Computed values

| crystal | symmetry | system | method | remark | ²⁹Si HFC Axx (principal value of smallest magnitude) [MHz] | intermediate-magnitude principal value of the ²⁹Si hyperfine tensor [MHz] | largest-magnitude principal value of the ²⁹Si hyperfine tensor [MHz] |
|---|---|---|---|---|---|---|---|
| diamond cubic silicon | Fd-3m, no. 227 | Ge–Zn complex (Ge_Si–Zn_Si), charge 0, spin 1, about Cs symmetry, nucleus: Si with 1 Zn at 2.33 Å and 3 Si at 2.34 Å, 3.98 Å from the atom with the most spin | HSE06 | the ground state is unsure; rough, as it's sensitive to the k-mesh; the isotropic part lacks core polarization | 9.85 | 9.87 | 11.9 |